triclinic H3RbS2 [P-1, No. 2] / HSE06 / calculated band gap 4.74 eV
Pt2CuAu [R-3m] / r2SCAN / colour CIELAB (L*) 85 / colour CIELAB (a*) 0.00 / colour CIELAB (b*) 5 / colour CIELAB (C*) 5
orthorhombic B8Cr3V3 [Pmm2, No. 25] / r2SCAN / volume 8.2 Å³ per atom
hexagonal BRu [P63/mmc, No. 194] / r2SCAN / resistivity times mean free path along worst axis 44.3 ×10⁻¹⁶ Ω m²
monoclinic Ga3Ru2Sr2 [C2/m, No. 12] / r2SCAN / electrons per atom (filled shells, Ru 4d) 7.7 / band centre from the Fermi level (filled shells, Ru 4d) -1.73 eV / electrons per atom (filled shells, Ga 4s) 1.2 / band centre from the Fermi level (filled shells, Ga 4s) -6.51 eV / electrons per atom (filled shells, Ga 4p) 2.3 / band centre from the Fermi level (filled shells, Ga 4p) -2.69 eV
MgAg3Au [Cmcm] / r2SCAN / mean interband ε2 from 800 to 2500 nm 40
hexagonal GaPtU [P-62m, No. 189] / r2SCAN / states at Fermi level with spin-orbit coupling 0.67 per eV per atom
tetragonal BaCa2MgRh [P4/mmm, No. 123] / r2SCAN / states at the Fermi level per eV per atom of its element (Ba 5d) 1.30 / states at the Fermi level per eV per atom of its element (Ca 3d) 0.45 / states at the Fermi level per eV per atom of its element (Rh 4d) 0.24
orthorhombic ordered In0.125Ga0.75Al0.125 [Amm2, No. 38] / r2SCAN / unscreened plasma energy of free electrons 10.28 eV / least unscreened plasma energy over polarisations 9.05 eV / lowest plasmon 13.36 eV / plasmonic quality −ε1/ε2 at 633 nm 2.4 / sunlight absorbed by an opaque piece 9 % / daylight through a 10 nm film 10 %
boron carbide (B13C2) / r2SCAN / absorption of a small sphere in water (400 to 700 nm) 6.3 μm²/μm³ / absorption of a small sphere in water (700 to 1350 nm) 22 μm²/μm³
monoclinic BaCaNi [P21/m, No. 11] / r2SCAN+rVV10 / interband ε2 (3 eV) 6.3 / interband ε2 (5 eV) 2.5
triclinic Cs2GeO13P4 [P-1, No. 2] / r2SCAN / field gradient Vzz (Ge) 2.37 ×10²¹ V/m² / field gradient's asymmetry (Ge) 0.50 / quadrupole coupling size (Ge) 11.2 MHz / highest NQR line (Ge) 1.83 MHz
CaNi6Ga4 [P-6m2] / r2SCAN / mean Bader charge (Ca) 1.38 e / mean Bader charge (Ni) -0.29 e / mean Bader charge (Ga) 0.08 e
orthorhombic CGeTa3 [Cmcm, No. 63] / r2SCAN / field gradient Vzz (Ge) 1.85 ×10²¹ V/m² / field gradient's asymmetry (Ge) 0.27 / quadrupole coupling size (Ge) 8.76 MHz / highest NQR line (Ge) 1.45 MHz / field gradient Vzz (C) -1.09 ×10²¹ V/m² / field gradient's asymmetry (C) 0.58
monoclinic Cs2O4PuSr [P2/m, No. 10] / r2SCAN+U / mean Bader charge (Cs) 0.79 e / mean Bader charge (Sr) 1.57 e / mean Bader charge (Pu) 2.34 e / mean Bader charge (O) -1.37 e
monoclinic ordered Y3SiSe1.5S0.5 [C2/m, No. 12] / r2SCAN / colour CIELAB (L*) 63 / colour CIELAB (a*) 1 / colour CIELAB (b*) 4 / colour CIELAB (C*) 4